* electron-induced heterolytic cleavage TiF2(OH) → TiF(OH)⁺ + F⁻ in the gas phase: ωB97M-V//ωB97X-D3(BJ) (remark: not checked against measurements) thermodynamic energy threshold E_thr at 0 K 10.24 eV
* gas-phase dissociative ionization e⁻ + RhCp(CO)(PMe3) → RhCp(PMe3) + CO⁺ + 2 e⁻: r²SCAN-D4//ωB97X-D3(BJ) (remark: not checked against measurements; a ground state's spin is unsure) thermodynamic energy threshold E_thr at 0 K 16.65 eV
* gas-phase dissociative electron attachment e⁻ + WO(OMe)2 → W(OMe)2 + O⁻: ωB97M-V//ωB97X-D3(BJ) (remark: not checked against measurements; a ground state's spin is unsure) thermodynamic energy threshold E_thr at 0 K 5.75 eV
* gas-phase dipolar dissociation e⁻ + NiCl2(OH2) → NiCl2⁻ + H2O⁺ + e⁻: CCSD(T)//ωB97X-D3(BJ) (remark: not checked against measurements) thermodynamic energy threshold E_thr at 0 K 10.28 eV